1. Al2Ga4N4SbP (space group Cm, no. 8): r²SCAN shortest N nearest-neighbour distance 1.904 angstrom, longest N–neighbour distance in the first coordination sphere 2.074 angstrom
2. alpha-NSe: r2SCAN+D3(BJ) shortest N nearest-neighbour distance 1.784 angstrom, longest N–neighbour distance in the first coordination sphere 1.791 angstrom